First-principles data

At the PBEsol level, chalcopyrite BeCN2 in I-42d (carriers: holes, per-atom: 0.1) shows a superconducting temperature with 0.1 holes per atom of 35.9 K, a superconducting temperature by anisotropic theory with 0.1 holes per atom of 44.4 K, an electron-phonon coupling λ with 0.1 holes per atom of 0.77 and a logarithmic mean energy of the phonons that couple with 0.1 holes per atom of 72.5 meV.